## CdSnAs2 (110) [I-42d] on top of CuGaTe2 (110) [I-42d]
r2SCAN+rVV10 results
work of separation: 1.18 J/m²
shortest distance across: 2.35 Å
interface dipole: 0.02 eV

## AgGaSe2 (101) [I-42d] on top of CuRhO2 (01-12) [R-3m]
r2SCAN+rVV10 results
work of separation: 1.37 J/m²
shortest distance across: 1.90 Å
interface dipole: 0.21 eV

## Sr2In2O5 (100) [Ima2] on top of KYS2 (10-14) [R-3m]
r2SCAN+rVV10 results
work of separation: 1.34 J/m²
shortest distance across: 2.14 Å
interface dipole: 0.03 eV

## R-3m LiPb(11-20) on R-3m MoB2(10-14)
r2SCAN+rVV10 results
work of separation: 1.77 J/m²
shortest distance across: 2.29 Å
contact potential: -1.02 eV

## TiN (001)/La2SiO5 (100) (X1 oxyorthosilicate type) interface
r2SCAN+rVV10 results
remark: this method failed a lab check: a work of adhesion's change between two substrates
work of separation: 1.16 J/m²
work of adhesion (at most twice the metal's surface energy): 1.16 J/m²
contact angle: 111 degrees

## V3B4 (110) [Immm] on top of ScVO4 (100) [I41/amd]
r2SCAN+rVV10 results
remark: this method failed a lab check: work of separation
work of separation: 1.32 J/m²

## InGaZnO4 (11-20) [R3m] on top of Ar (111) [Fm-3m]
r2SCAN+rVV10 results
work of separation: 0.18 J/m²
shortest distance across: 3.02 Å
interface dipole: 0.26 eV

## Mo5Si3 (110) [I4/mcm] on top of YB6 (110) [Pm-3m]
r2SCAN+rVV10 results
work of separation: 3.96 J/m²
shortest distance across: 2.00 Å
contact potential: -0.82 eV

## P21/c La2SiO5(10-1) on I-42d CuBSe2(110)
r2SCAN+rVV10 results
work of separation: 0.79 J/m²
shortest distance across: 1.39 Å
interface dipole: -1.04 eV

## YSi2 (11-20) [P6/mmm] on top of Co2FeAl (111) [Fm-3m]
r2SCAN+rVV10 results
work of separation: 4.08 J/m²
shortest distance across: 2.22 Å
contact potential: -0.24 eV

## ZnSnP2 (100) [I-42d] on top of CsO (011) [Immm]
r2SCAN+rVV10 results
work of separation: 0.26 J/m²
shortest distance across: 3.55 Å
interface dipole: 2.59 eV

## NiSb2 (010) [Pnnm] on top of Dy2O3 (110) [Ia-3]
r2SCAN+rVV10 results
remark: this method failed a lab check: work of separation
work of separation: 1.17 J/m²